Computed values

Rh self-diffusion along the coincidence interface of Rh(111) with bcc Ta(110), matched at 6:5 surface cells, rotated by 19.5°, Ta strained by -0.4% and -2.4% by RPBE (remark: the same calculation in r2SCAN missed its lab check; an idealized interface; metastable, as the host can rebuild around the defect; the defect probably lies lower away from the interface) => Rh SIA migration energy along [-101] 0.68 eV, Rh SIA migration energy along [1-21] 0.68 eV